Calculated properties

With r²SCAN+rVV10, we obtain for MgGa2Se4 [P-42m] a me* (DOS) of 0.19 m₀, an effective DOS Nc (T = 300 K) of 2e+18 per cm³, a ΔE to next CB of 0.60 eV, a hole effective mass of 1.0 m₀, a hole density-of-states effective mass of 5.1 m₀ and an effective density of states in the valence band at room temperature of 2.9e+20 per cm³.

With r²SCAN, we obtain for orthorhombic thallium protactinium tungsten oxide TlPaWO6 [Imma, No. 74] a me* (DOS) of 3.4 m₀, an effective DOS Nc (T = 300 K) of 1.6e+20 per cm³, a ΔE to next CB of 0.00 eV, a hole effective mass of 2.2 m₀, a hole density-of-states effective mass of 4.1 m₀ and an effective density of states in the valence band at room temperature of 2.1e+20 per cm³.

Calculations on monoclinic calcium lanthanum hafnium oxide CaLa2HfO6 [P21/c, No. 14] with r²SCAN yield a me* (DOS) of 3.0 m₀, an effective DOS Nc (T = 300 K) of 1.3e+20 per cm³, a ΔE to next CB of 0.13 eV, a hole effective mass of 4.0 m₀, a hole density-of-states effective mass of 9.7 m₀ and an effective density of states in the valence band at room temperature of 7.6e+20 per cm³.

With r²SCAN+rVV10, we obtain for tetragonal CdSrGeCl6 [P42nm, No. 102] a me* (DOS) of 3.6 m₀, an effective DOS Nc (T = 300 K) of 1.7e+20 per cm³, a ΔE to next CB of 0.32 eV, a hole effective mass of 2.1 m₀, a hole density-of-states effective mass of 11 m₀ and an effective density of states in the valence band at room temperature of 8.9e+20 per cm³.

Calculations on hexagonal potassium gadolinium oxide KGdO2 [P63/mmc, No. 194] with r²SCAN yield a me* (DOS) of 1.7 m₀, an effective DOS Nc (T = 300 K) of 5.6e+19 per cm³, an energy offset of the next same-spin conduction band of 0.00 eV, a hole effective mass of 4.0 m₀, a hole density-of-states effective mass of 10 m₀ and an effective density of states in the valence band at room temperature of 8.3e+20 per cm³.

Calculations on rhombohedral rubidium magnesium zinc chloride Rb2MgZnCl6 [R-3m, No. 166] with r²SCAN+rVV10 yield a me* (DOS) of 0.62 m₀, an effective DOS Nc (T = 300 K) of 1.2e+19 per cm³, a ΔE to next CB of 0.80 eV, a hole effective mass of 2.7 m₀, a hole density-of-states effective mass of 2.3 m₀ and an effective density of states in the valence band at room temperature of 8.9e+19 per cm³.

With r²SCAN+rVV10, we obtain for monoclinic Eu2(C4O4)2(C2O4)·4H2O [P21/c, No. 14] a me* (DOS) of 9.6 m₀, an effective DOS Nc (T = 300 K) of 7.5e+20 per cm³, an energy offset of the next same-spin conduction band of 0.00 eV, an energy distance to the bottom of the conduction band of opposite spin of 3.16 eV, a hole effective mass of 14 m₀ and a hole density-of-states effective mass of 9.4 m₀.

With r²SCAN+U, we obtain for LaMn3Sc4O12 [Im-3] a me* (DOS) of 9.3 m₀, an effective DOS Nc (T = 300 K) of 7.1e+20 per cm³, an energy offset of the next same-spin conduction band of 0.00 eV, a hole effective mass of 2.4 m₀, a hole density-of-states effective mass of 8.2 m₀ and an effective density of states in the valence band at room temperature of 5.9e+20 per cm³.